Simulation summary

At the B3LYP-D4/C-PCM with no outer waters level, the aqueous [Mo(C6H6O7)(OH)2(H2O)] complex (distorted octahedral, triplet, ligand bound by 1 alcohol OH and 2 carboxyl O, protonated at carboxyl O and coordinated alcohol O; ligand, in any protonation state: citrate) shows a Mo–O_carboxyl bond distance of 2.049 Å, a Mo–OH (ligand alcohol) bond distance of 2.248 Å, a shortest Mo–OH bond length of 1.898 Å, a longest Mo–O(hydroxo) distance of 1.910 Å and a Mo–O(H2O) bond length of 2.177 Å.